Relaxed structures from a DFT study of the Zn vacancy at the threading mixed (a+c) dislocation in ZnO (P63mc)

They can include metastable forms and reference structures, such as a clean host or a free molecule. Learned potentials proposed many of the starting structures, and made any amorphous part.

The defect in the dipole's cell (O336Zn335, charge -1, net moment 1 μB), relaxed in r2SCAN:
671
Lattice="19.4025 -19.5811 2.2742 19.1206 19.5811 -3.3933 0 0 10.4225" pbc="T T T"
O 17.104 12.1 -2.013
O 23.554 12.127 -1.973
O 15.604 14.983 -1.982
O 21.903 9.3 -1.941
O 20.348 12.105 -1.921
O 18.889 14.916 -1.832
O 22.129 14.93 -1.814
Zn 28.354 7.524 -1.693
Zn 13.815 10.278 -1.657
Zn 26.731 10.262 -1.583
O 17.641 17.723 -1.642
O 20.858 17.719 -1.618
Zn 15.415 7.349 -1.504
Zn 15.46 13.072 -1.473
Zn 25.17 7.484 -1.391
Zn 17.024 10.209 -1.42
Zn 23.522 10.262 -1.365
Zn 25.181 13.065 -1.387
Zn 26.904 4.74 -1.269
Zn 18.703 7.417 -1.296
Zn 21.965 7.457 -1.256
Zn 20.284 10.23 -1.315
Zn 18.711 13.021 -1.301
Zn 21.958 13.044 -1.274
Zn 17.238 15.827 -1.203
Zn 20.531 4.665 -1.083
Zn 23.752 4.685 -1.11
Zn 20.505 15.83 -1.133
Zn 35.716 0.906 -1.036
Zn 32.553 1.223 -1.023
Zn 28.891 2.119 -0.985
Zn 25.766 1.916 -0.886
O 32.824 4.752 -0.872
Zn 19.248 18.625 -0.92
Zn 30.612 -0.492 -0.811
Zn 19.367 1.906 -0.805
Zn 22.572 1.901 -0.812
Zn 27.678 -0.839 -0.558
Zn 34.513 3.767 -0.615
Zn 21.337 -0.888 -0.472
Zn 24.535 -0.891 -0.503
O 8.445 1.943 -0.512
O 11.649 1.887 -0.522
O 7.204 4.707 -0.289
Zn 13.008 0.561 -0.205
O 31.713 -4.434 -0.149
Zn 26.583 -3.663 -0.147
O 10.543 4.624 -0.119
O 9.019 7.477 -0.079
Zn 29.882 -3.577 -0.014
Zn 3.629 0.92 0.016
Zn 6.834 0.937 0.012
Zn 10.021 0.882 0.007
O 29.879 4.801 0.049
O 10.69 10.317 0.06
Zn 28.378 -6.432 0.181
Zn 17.038 -3.738 0.156
Zn 5.562 3.738 0.237
O 12.302 7.382 0.176
Zn 8.819 3.719 0.31
Zn 31.586 3.967 0.334
O 28.304 7.531 0.27
O 13.869 10.297 0.339
O 13.955 4.404 0.364
Zn 7.349 6.544 0.435
O 26.676 10.294 0.387
Zn 31.62 -6.34 0.464
Zn 12.12 3.576 0.525
O 15.476 7.356 0.495
O 15.509 13.106 0.517
O 12.344 -4.718 0.645
O 33.824 -1.749 0.604
Zn 10.586 6.471 0.609
O 25.146 7.482 0.578
O 17.062 10.226 0.569
O 23.497 10.281 0.609
O 25.128 13.115 0.587
Zn 15.585 -6.571 0.682
O 26.932 4.701 0.695
Zn 29.984 6.628 0.711
O 18.732 7.403 0.692
O 21.97 7.444 0.722
O 20.291 10.241 0.665
O 18.725 13.053 0.683
O 21.938 13.081 0.705
O 10.737 -7.471 0.814
Zn 33.328 -3.658 0.842
O 17.259 4.55 0.792
Zn 12.227 9.283 0.8
O 17.265 15.885 0.787
O 35.733 0.999 0.948
O 32.585 1.301 0.93
O 20.552 4.623 0.903
O 23.776 4.65 0.866
Zn 13.824 6.328 0.946
Zn 28.352 9.387 0.857
O 20.492 15.882 0.851
O 28.96 2.026 0.976
Zn 13.798 12.199 0.959
Zn 14.049 -3.927 1.052
O 30.6 -0.542 1.13
O 25.789 1.863 1.094
Zn 26.804 6.598 1.138
Zn 15.401 9.265 1.078
O 19.232 18.69 1.059
O 7.588 -7.46 1.206
Zn 12.422 -6.585 1.225
O 9.292 -4.678 1.224
O 16.171 1.723 1.199
O 19.384 1.833 1.182
O 22.592 1.85 1.172
Zn 25.138 9.349 1.162
Zn 17.067 12.104 1.208
Zn 15.557 14.952 1.233
Zn 28.63 3.926 1.338
Zn 17.084 6.474 1.267
Zn 18.663 9.297 1.263
Zn 21.92 9.326 1.296
Zn 20.336 12.105 1.31
Zn 23.568 12.131 1.267
Zn 10.81 -9.327 1.413
O 27.677 -0.891 1.397
Zn 35.466 -0.923 1.353
Zn 15.588 3.63 1.371
O 34.503 3.872 1.355
Zn 20.363 6.525 1.396
Zn 23.606 6.542 1.361
Zn 18.865 14.893 1.392
Zn 22.114 14.91 1.418
O 6.194 -4.631 1.482
O 11.33 -1.941 1.528
O 21.351 -0.959 1.511
O 24.553 -0.952 1.478
Zn 32.486 -0.658 1.504
Zn 25.415 3.751 1.51
O 14.93 -1.366 1.57
O 18.13 -1.016 1.573
Zn 18.916 3.73 1.572
Zn 22.19 3.741 1.605
Zn 17.623 17.677 1.586
Zn 20.834 17.685 1.61
Zn 9.246 -6.564 1.72
O 8.159 -1.816 1.666
Zn 10.944 -3.831 1.773
O 23.367 -3.751 1.796
O 26.644 -3.732 1.846
O 4.952 -1.829 1.752
O 12.967 0.591 1.75
Zn 27.467 1.028 1.784
Zn 30.724 1.518 1.756
Zn 34.192 1.973 1.751
O 23.332 -14.882 1.945
O 20.144 -3.758 1.873
Zn 17.83 0.91 1.942
Zn 21.008 0.949 1.915
Zn 24.227 0.957 1.879
O 20.105 -14.893 1.999
O 21.904 -6.546 2.039
O 25.151 -6.529 2.017
O 29.989 -3.65 1.984
O 3.654 0.965 1.998
O 6.863 0.989 1.992
O 10.04 0.958 1.98
O 16.94 -14.832 2.148
O 21.879 -12.116 2.098
O 25.132 -12.093 2.082
O 23.561 -9.322 2.101
O 16.973 -3.875 2.118
Zn 7.815 -3.707 2.1
Zn 29.373 -1.707 2.057
Zn 14.852 0.64 2.12
O 18.665 -12.099 2.249
O 20.329 -9.344 2.2
O 26.829 -9.29 2.152
O 18.692 -6.589 2.228
O 28.427 -6.45 2.167
Zn 4.618 -3.717 2.235
Zn 22.976 -1.85 2.224
Zn 26.181 -1.825 2.227
O 31.429 3.578 2.165
O 5.588 3.785 2.223
Zn 19.818 -18.689 2.31
Zn 19.777 -1.857 2.287
O 8.862 3.784 2.301
Zn 16.592 -1.966 2.386
Zn 13.054 -1.456 2.353
Zn 9.821 -0.969 2.354
Zn 6.573 -0.915 2.432
Zn 33.082 4.679 2.437
O 7.373 6.581 2.418
Zn 21.732 -15.875 2.521
O 17.103 -9.33 2.466
O 31.682 -6.338 2.465
Zn 21.781 -4.644 2.536
Zn 25.014 -4.617 2.51
Zn 3.343 -0.933 2.468
O 12.203 3.677 2.529
Zn 18.53 -15.895 2.609
O 15.463 -12.075 2.554
O 15.49 -6.538 2.647
O 10.629 6.504 2.598
Zn 20.295 -13.082 2.745
Zn 23.515 -13.055 2.668
Zn 25.196 -10.228 2.735
Zn 23.543 -7.437 2.682
Zn 26.789 -7.387 2.729
Zn 18.638 -4.693 2.714
Zn 28.333 -4.5 2.66
Zn 11.725 1.743 2.696
Zn 2.044 1.857 2.71
Zn 5.259 1.887 2.698
Zn 8.477 1.877 2.719
O 29.942 6.395 2.673
Zn 21.971 -10.268 2.764
Zn 28.434 -10.222 2.842
Zn 20.35 -7.475 2.793
O 33.411 -3.581 2.846
O 12.272 9.277 2.796
O 28.289 9.27 2.821
Zn 18.765 -10.268 2.94
O 13.914 -9.295 2.893
Zn 30.03 -7.35 2.922
O 13.849 -3.66 2.905
Zn 7.216 4.678 2.936
Zn 17.115 -13.059 2.965
Zn 31.586 -4.401 3.036
O 13.881 6.323 2.95
O 13.861 12.179 2.958
O 12.281 -12.032 3.085
Zn 17.162 -7.475 3.083
Zn 10.523 4.582 3.091
O 26.746 6.513 3.102
Zn 8.994 7.474 3.138
O 15.447 9.239 3.074
O 25.1 9.304 3.131
O 12.331 -6.497 3.194
Zn 15.508 -4.654 3.202
O 18.685 9.275 3.247
O 17.104 12.1 3.199
O 23.56 12.121 3.239
O 15.603 14.983 3.233
Zn 13.955 -13.027 3.332
Zn 15.579 -10.262 3.282
O 35.465 -0.848 3.328
O 28.59 3.795 3.295
O 17.122 6.432 3.258
O 23.574 6.485 3.335
O 21.912 9.297 3.272
Zn 10.649 10.33 3.277
O 20.351 12.103 3.291
O 10.729 -9.267 3.38
O 15.653 3.552 3.378
O 20.363 6.481 3.377
Zn 12.237 7.374 3.383
O 18.89 14.916 3.38
O 22.131 14.927 3.397
O 32.451 -0.602 3.454
O 25.371 3.677 3.486
Zn 13.843 4.403 3.544
Zn 28.461 7.412 3.471
Zn 14.004 -7.463 3.552
O 18.928 3.665 3.563
O 22.166 3.677 3.588
Zn 30.482 4.583 3.582
Zn 26.766 10.22 3.623
Zn 13.817 10.283 3.551
O 17.655 17.725 3.571
O 20.864 17.718 3.593
O 9.162 -6.493 3.688
O 10.804 -3.694 3.738
O 30.583 1.248 3.719
O 34.154 2.092 3.731
Zn 15.418 7.35 3.706
Zn 15.459 13.074 3.738
Zn 12.409 -10.214 3.76
Zn 33.826 -1.858 3.846
O 27.363 0.943 3.774
Zn 25.21 7.472 3.829
Zn 17.027 10.209 3.79
Zn 23.537 10.253 3.845
Zn 25.195 13.048 3.823
Zn 12.509 -4.668 3.892
O 17.79 0.84 3.92
O 20.962 0.876 3.896
O 24.156 0.883 3.862
Zn 26.998 4.734 3.89
Zn 18.71 7.416 3.915
Zn 20.291 10.227 3.895
Zn 18.713 13.02 3.909
Zn 21.965 13.04 3.937
O 29.193 -1.852 3.986
Zn 17.226 4.604 3.999
Zn 21.982 7.452 3.955
Zn 17.237 15.831 4.003
Zn 10.842 -7.442 4.059
O 7.73 -3.628 4.073
O 14.774 0.587 4.081
Zn 20.547 4.666 4.127
Zn 23.799 4.679 4.095
Zn 20.507 15.829 4.077
O 4.571 -3.657 4.213
O 22.923 -1.916 4.203
O 26.117 -1.903 4.203
Zn 35.689 0.928 4.168
Zn 32.48 1.288 4.232
Zn 28.924 2.078 4.207
O 19.837 -18.636 4.293
O 19.725 -1.927 4.265
O 12.969 -1.319 4.317
O 9.734 -0.877 4.342
Zn 30.667 -0.646 4.328
Zn 25.768 1.93 4.34
O 32.721 4.864 4.316
Zn 19.258 18.627 4.293
O 16.593 -2.091 4.363
O 3.304 -0.871 4.449
O 6.508 -0.843 4.413
Zn 16.157 1.858 4.409
Zn 19.367 1.908 4.407
Zn 22.571 1.908 4.402
O 21.746 -15.827 4.503
Zn 7.638 -7.455 4.455
Zn 9.329 -4.71 4.471
O 21.727 -4.684 4.511
O 24.992 -4.655 4.493
O 18.535 -15.83 4.588
O 23.522 -13.018 4.647
O 20.284 -13.038 4.721
O 21.953 -10.246 4.74
O 25.205 -10.209 4.717
O 23.526 -7.443 4.66
O 26.813 -7.391 4.716
Zn 6.193 -4.654 4.723
O 18.547 -4.747 4.681
O 28.374 -4.538 4.657
Zn 21.337 -0.885 4.739
Zn 24.528 -0.876 4.71
Zn 27.702 -0.809 4.666
O 2.002 1.911 4.689
O 5.221 1.94 4.678
O 8.444 1.942 4.699
O 11.65 1.886 4.689
Zn 34.341 3.835 4.66
O 28.465 -10.212 4.831
O 20.296 -7.482 4.763
Zn 11.252 -2.067 4.769
Zn 14.899 -1.29 4.805
Zn 18.118 -0.907 4.795
O 17.078 -13.003 4.933
O 18.722 -10.248 4.91
O 30.088 -7.366 4.921
Zn 8.123 -1.869 4.896
O 7.199 4.703 4.923
Zn 18.245 -17.733 5.037
O 17.078 -7.501 5.05
Zn 23.361 -3.681 5.017
Zn 26.635 -3.653 5.038
Zn 4.924 -1.865 4.981
Zn 13.01 0.561 5.008
O 31.722 -4.428 5.06
Zn 20.153 -3.676 5.103
O 10.541 4.621 5.092
O 9.016 7.468 5.132
Zn 20.156 -14.933 5.242
Zn 23.363 -14.912 5.177
O 15.509 -10.254 5.247
Zn 25.149 -6.472 5.248
O 15.357 -4.767 5.155
Zn 3.624 0.924 5.227
Zn 6.833 0.938 5.223
Zn 10.021 0.882 5.218
O 13.884 -13.008 5.291
Zn 21.913 -12.121 5.335
Zn 25.139 -12.092 5.309
Zn 23.575 -9.294 5.333
Zn 21.92 -6.491 5.273
Zn 29.993 -3.382 5.305
O 10.69 10.299 5.274
Zn 17.02 -14.902 5.425
Zn 20.37 -9.322 5.441
Zn 26.818 -9.258 5.37
Zn 28.412 -6.381 5.368
Zn 17.039 -3.741 5.367
Zn 5.554 3.738 5.448
O 12.303 7.374 5.387
O 28.292 7.512 5.437
Zn 18.73 -12.119 5.495
O 13.897 -7.508 5.516
Zn 18.739 -6.535 5.471
Zn 8.817 3.718 5.521
O 29.967 4.723 5.46
O 13.875 10.282 5.548
O 13.956 4.4 5.575
Zn 7.344 6.541 5.645
O 26.675 10.29 5.59
O 12.32 -10.27 5.724
Zn 17.179 -9.344 5.712
Zn 31.62 -6.325 5.673
Zn 12.12 3.575 5.736
O 15.478 7.35 5.706
O 15.513 13.098 5.729
Zn 15.549 -12.129 5.811
O 33.868 -1.746 5.832
Zn 10.585 6.468 5.82
O 25.154 7.477 5.799
O 17.064 10.222 5.779
O 23.498 10.279 5.82
O 25.128 13.113 5.796
Zn 15.584 -6.584 5.895
O 12.337 -4.736 5.854
O 26.89 4.701 5.858
Zn 29.975 6.601 5.867
O 18.734 7.4 5.902
O 21.972 7.441 5.932
O 20.292 10.239 5.876
O 18.727 13.051 5.893
O 21.939 13.079 5.915
O 10.741 -7.503 6.024
Zn 33.318 -3.636 6.046
O 17.261 4.548 6.002
Zn 12.23 9.274 6.01
Zn 28.348 9.36 6.044
O 17.265 15.88 5.995
Zn 14.005 -9.358 6.135
O 30.778 -1.47 6.089
O 20.554 4.62 6.113
O 23.778 4.639 6.072
O 20.493 15.88 6.061
O 35.719 1.003 6.154
O 32.472 1.22 6.225
O 28.999 1.915 6.173
Zn 13.825 6.324 6.157
Zn 13.809 12.179 6.171
Zn 12.448 -12.127 6.335
Zn 14.045 -3.954 6.257
O 25.82 1.85 6.323
Zn 15.407 9.257 6.289
O 19.225 18.685 6.273
O 7.6 -7.491 6.42
Zn 12.42 -6.602 6.438
O 9.295 -4.692 6.435
O 16.173 1.723 6.41
O 19.388 1.832 6.394
O 22.601 1.846 6.385
Zn 28.519 3.805 6.417
Zn 26.817 6.586 6.352
Zn 25.141 9.347 6.37
Zn 17.072 12.099 6.418
Zn 15.56 14.946 6.436
Zn 17.087 6.471 6.478
Zn 18.666 9.295 6.473
Zn 21.922 9.323 6.505
Zn 20.338 12.103 6.52
Zn 23.57 12.129 6.476
Zn 10.831 -9.361 6.63
Zn 35.481 -0.92 6.571
Zn 15.589 3.63 6.581
O 34.403 3.878 6.618
Zn 20.365 6.523 6.605
Zn 23.608 6.534 6.562
Zn 18.865 14.891 6.601
Zn 22.114 14.909 6.628
O 6.199 -4.644 6.695
O 11.333 -1.948 6.739
O 21.358 -0.959 6.723
O 24.569 -0.954 6.691
O 27.772 -0.942 6.654
Zn 32.411 -0.722 6.722
Zn 25.413 3.743 6.737
O 14.936 -1.355 6.783
O 18.136 -1.014 6.784
Zn 18.918 3.729 6.782
Zn 22.191 3.739 6.814
Zn 17.614 17.668 6.794
Zn 20.832 17.682 6.821
Zn 9.255 -6.582 6.929
O 8.162 -1.823 6.877
Zn 34.157 1.948 6.907
O 18.195 -17.666 7.014
Zn 10.944 -3.839 6.984
O 23.36 -3.751 7.003
O 26.624 -3.76 7.036
O 4.956 -1.834 6.963
O 12.966 0.588 6.963
Zn 27.493 0.987 7.023
Zn 30.797 1.951 6.969
O 20.141 -3.757 7.083
Zn 21.013 0.949 7.127
Zn 24.236 0.955 7.091
O 20.074 -14.897 7.217
O 23.319 -14.887 7.157
O 21.899 -6.548 7.249
O 25.142 -6.54 7.229
Zn 17.832 0.911 7.153
O 3.651 0.964 7.21
O 6.863 0.986 7.203
O 10.04 0.955 7.191
O 21.867 -12.121 7.31
O 25.123 -12.105 7.291
O 23.553 -9.33 7.311
O 16.973 -3.871 7.328
O 29.943 -3.812 7.328
Zn 7.82 -3.715 7.311
Zn 14.851 0.643 7.332
O 31.138 3.855 7.335
O 16.865 -14.848 7.39
O 20.321 -9.348 7.412
O 26.817 -9.32 7.356
O 18.689 -6.588 7.439
O 28.406 -6.531 7.355
Zn 4.624 -3.724 7.445
Zn 22.984 -1.849 7.435
Zn 26.195 -1.846 7.403
Zn 29.4 -1.839 7.397
O 5.583 3.784 7.434
Zn 19.805 -18.681 7.522
O 18.644 -12.103 7.464
Zn 19.781 -1.855 7.497
O 8.861 3.782 7.512
Zn 32.839 4.671 7.498
Zn 16.596 -1.962 7.595
Zn 13.061 -1.466 7.562
Zn 9.825 -0.973 7.565
Zn 6.577 -0.92 7.643
O 7.369 6.578 7.629
Zn 21.711 -15.872 7.733
O 17.096 -9.327 7.68
O 31.692 -6.381 7.676
Zn 21.776 -4.645 7.745
Zn 24.995 -4.627 7.719
Zn 3.349 -0.935 7.68
O 12.201 3.676 7.74
Zn 18.48 -15.889 7.826
O 15.422 -12.066 7.779
Zn 28.252 -4.611 7.844
O 10.628 6.502 7.809
O 29.82 6.609 7.829
Zn 23.504 -13.059 7.879
Zn 25.183 -10.242 7.946
Zn 23.533 -7.445 7.893
Zn 26.765 -7.426 7.938
O 15.488 -6.529 7.859
Zn 18.637 -4.692 7.925
Zn 11.725 1.741 7.907
Zn 2.041 1.857 7.92
Zn 5.259 1.885 7.909
Zn 8.477 1.875 7.93
Zn 20.278 -13.083 7.957
Zn 21.962 -10.273 7.976
Zn 20.344 -7.478 8.004
O 12.271 9.276 8.008
O 28.252 9.341 8.016
Zn 28.429 -10.231 8.051
O 13.905 -9.279 8.1
Zn 30.029 -7.365 8.129
O 13.844 -3.655 8.104
O 33.404 -3.598 8.059
Zn 7.213 4.675 8.146
Zn 17.076 -13.056 8.164
Zn 18.754 -10.271 8.153
Zn 31.595 -4.446 8.246
O 13.879 6.322 8.162
O 13.86 12.177 8.173
O 12.254 -11.989 8.298
Zn 17.158 -7.472 8.295
Zn 10.521 4.58 8.302
O 26.715 6.515 8.326
Zn 8.991 7.469 8.349
O 15.446 9.239 8.286
O 25.086 9.316 8.342
O 12.325 -6.489 8.405
Zn 15.508 -4.644 8.413
O 28.33 3.691 8.38
Zn 15.564 -10.257 8.492
Zn 29.951 4.804 8.533
O 17.118 6.431 8.469
O 23.549 6.483 8.538
O 18.681 9.275 8.458
Zn 10.647 10.324 8.485
Zn 13.894 -13.04 8.59
O 10.715 -9.255 8.593
O 35.44 -0.863 8.551
O 15.649 3.552 8.589
O 20.353 6.479 8.587
Zn 12.235 7.372 8.595
O 32.359 -0.637 8.68
O 25.305 3.663 8.71
Zn 14.002 -7.451 8.763
O 18.918 3.662 8.774
O 22.139 3.666 8.797
Zn 13.841 4.402 8.755
O 9.155 -6.488 8.896
O 10.802 -3.693 8.949
O 30.619 1.402 8.892
O 34.2 2.062 8.881
Zn 12.401 -10.188 8.977
Zn 33.787 -1.869 9.029
O 27.373 0.911 9
Zn 12.51 -4.662 9.105
O 17.788 0.839 9.131
O 20.959 0.871 9.107
O 24.153 0.866 9.071
Zn 17.22 4.604 9.211
Zn 10.835 -7.434 9.271
O 7.728 -3.627 9.283
O 14.772 0.59 9.294
O 4.571 -3.659 9.423
O 22.921 -1.922 9.414
O 26.113 -1.932 9.383
O 29.297 -1.879 9.357
O 19.828 -18.631 9.506
O 19.724 -1.928 9.476
O 12.969 -1.32 9.527
O 16.593 -2.089 9.573
O 9.732 -0.877 9.552
O 6.507 -0.843 9.624
Zn 16.157 1.859 9.62
O 21.733 -15.826 9.714
Zn 7.639 -7.463 9.66
Zn 9.326 -4.709 9.683
O 21.715 -4.689 9.721
O 24.963 -4.669 9.705
O 3.302 -0.873 9.66
O 18.503 -15.826 9.803
O 28.272 -4.61 9.847
O 20.274 -13.04 9.932
O 23.515 -13.022 9.858
O 25.195 -10.22 9.928
O 23.514 -7.453 9.871
O 26.789 -7.419 9.928
Zn 6.193 -4.657 9.932
O 18.542 -4.748 9.893
O 2.009 1.91 9.899
O 5.224 1.941 9.889
O 21.947 -10.251 9.95
O 28.461 -10.217 10.042
O 20.29 -7.486 9.974
Zn 11.251 -2.066 9.98
Zn 14.9 -1.287 10.013
Zn 18.118 -0.906 10.007
O 17.061 -13.003 10.133
O 18.716 -10.252 10.123
O 30.076 -7.366 10.135
Zn 8.122 -1.87 10.107
Zn 23.343 -3.685 10.234
Zn 4.924 -1.868 10.192
Zn 18.234 -17.731 10.25
O 17.074 -7.498 10.262
Zn 20.147 -3.677 10.316
Zn 20.135 -14.935 10.446
Zn 23.355 -14.916 10.387
O 15.351 -4.755 10.366
Zn 21.905 -12.126 10.546
Zn 25.133 -12.102 10.522
O 15.5 -10.248 10.459
Zn 23.568 -9.302 10.546
Zn 21.913 -6.495 10.485
Zn 25.134 -6.485 10.458
Zn 16.961 -14.905 10.602
O 13.844 -12.987 10.566
Zn 26.808 -9.281 10.588
Zn 18.715 -12.127 10.701
Zn 20.365 -9.326 10.652
O 13.898 -7.493 10.728
Zn 18.736 -6.536 10.683
O 12.311 -10.219 10.942
Zn 17.174 -9.343 10.92
Zn 15.54 -12.129 11.006
Zn 14.009 -9.34 11.35
Zn 12.4 -12.07 11.543
O 18.209 -17.671 12.228
